At the hybrid DFT (HSE06) level, TlAlF4 (thallium tetrafluoroaluminate) in P4/mmm shows a calculated E_g^dir of 5.57 eV.
At the hybrid DFT (HSE06) level, Ge1 Ru4 Sn1 Ta1 Y1 in P4/mmm shows a calculated E_g^dir of 0.51 eV.